Compound & Symmetry & Functional & Result \\
\hline
As2 Cs2 K3 Ni1 & P63/mmc & r2SCAN+rVV10 & mean Bader charge (Cs) 0.62 e; mean Bader charge (K) 0.72 e; mean Bader charge (Ni) -0.36 e; mean Bader charge (As) -1.51 e \\
Cd1 K6 Te4 & P63mc & r2SCAN+rVV10 & mean Bader charge (K) 0.78 e; mean Bader charge (Cd) 0.52 e; mean Bader charge (Te) -1.30 e \\
MnGa4O8 & C2/m & r2SCAN+U & mean Bader charge (Mn) 2.05 e; mean Bader charge (Ga) 1.99 e; mean Bader charge (O) -1.25 e \\
Mg1 Ni1 & Pm-3m & DFT-r2SCAN & mean Bader charge (Mg) 1.56 e; mean Bader charge (Ni) -1.56 e \\